DFT (r2SCAN) gives interstitial As at the full screw dislocation core in silicon [Fd-3m] (Burgers vector 1/2⟨110⟩, line along ⟨110⟩, core structure: glide set, reconstructed with a double period, one defect per 15.4 Å of line) a distance between arsenic and its closest atom in the bulk, charge 0 of 2.26 Å, a Löwdin charge of As in the bulk, charge state 0 of -0.04 e, a Hirshfeld μ(As), bulk site, charge state 0 of 0.35 Bohr magnetons and a bulk defect relaxation volume (q = 0) of 19.9 Å3.
DFT (r2SCAN) predicts that arsenic on the selenium sublattice at the Zn-core 30° Shockley partial dislocation in zinc selenide [F-43m] (Burgers vector 1/6⟨112⟩, line along ⟨110⟩, glide plane (111), core structure: glide set, unreconstructed, one defect per 16.0 Å of line) has a distance between arsenic and its closest atom in the bulk, charge -1 of 2.36 Å and a Löwdin charge of As in the bulk, charge state -1 of -1.46 e.